First-principles data

When AsScTe (P4/nmm, #129) is calculated with DFT (LDA), the density of states within about 0.2 eV of the Fermi energy is 0.346 states/eV per atom.